crystal; space group; system; method; remark; result
Ru2Co2CuAl5; P4/mmm; (110) surface, 4.2 Å film; HSE06; doubtful; magnetization M 0.3 Bohr magnetons per atom
monoclinic Sn2In2Mg5; C2/m, monoclinic; (001) surface, 18.5 Å thick; r2SCAN; -; "average nearest-neighbor distance ⟨d_NN⟩ 3.043 angstrom; vertical distance between the film's topmost and bottommost nuclei 16.91 angstrom; shortest nearest-neighbor distance 3.005 angstrom"
ZrBrCl; -; neutral Br antisite on the Cl site in a sheet, 36-atom supercell, elemental reference states; SG4; doubtful: it includes the strain energy of another functional's geometry; E_form 0.3 eV
trigonal AlW2; P-3m1, trigonal; (11-20) surface, 13.3 Å thick; HSE06; -; D(E) averaged from about 0.2 eV below to about 0.2 eV above E_F 0.470 states/eV per atom
tetragonal Pt9ZrMg2; P4/mmm, tetragonal; substitutional Ni impurity at the Pt site (site 1 of 4), site fraction 1/18; r2SCAN; -; "unit-cell parameter a 3.954 angstrom; lattice parameter c 11.79 angstrom; mean distance between the dopant and its 12 nearest neighbours 2.782 angstrom; atomic volume change ΔΩ/Ω_0 -1.040 %"
orthorhombic NbTaHf2Ge2; Immm, orthorhombic; (001) surface, 14.7 Å thick; r2SCAN; -; "average nearest-neighbor distance ⟨d_NN⟩ 2.744 angstrom; vertical distance between the film's topmost and bottommost nuclei 12.01 angstrom; shortest nearest-neighbor distance 2.724 angstrom"
orthorhombic In2Ba2O5; Pmm2, orthorhombic; neutral vacant Ba site, 36-site supercell; PBEsol; doubtful: the moment doesn't fit the electron count, so bands are partly filled on this k-mesh; "total magnetic moment per cell 1.556 Bohr magnetons; largest local spin magnetic moment μ_spin 0.156 Bohr magnetons"
SrCaIr2Si2; P4mm; neutral Ca vacancy, 24-atom cell, from the pure elements; PBEsol; -; E_form 2.2 eV
Bi2CaS4; -; neutral vacant S site (6-fold site) in a sheet, 28-site supercell; LDA; -; "calculated maximum gap around the Fermi energy 0.554 eV; calculated E_gap (HOMO-LUMO) 0.016 eV"
monoclinic In5ZnAs5Sb; C2, monoclinic; near pair; BEEF-vdW; doubtful: it includes the strain energy of another functional's geometry; defect pairing energy (negative when pairing is favourable) -0.042 eV
orthorhombic Au2RbPSe4; I222, orthorhombic; (001) surface, 13.1 Å thick; HISS; -; calculated band gap E_g 2.9 eV
In4Sn4BiSb3; P-43m; -; PBEsol; -; highest zone-center phonon frequency of the computed cell 112.5 cm^-1